r²SCAN predicts that an Al-on-Y substitution complexed with a N-on-O substitution (AlY–NO) in bixbyite Y2O3 (q = +4, point group C1) has an average distance between the defect N atom and 2 neighboring O atoms of 1.352 Å, an average distance between the defect Al atom and 3 neighboring O atoms of 1.747 Å and a total magnetic moment (spin contribution) of 1 Bohr magnetons.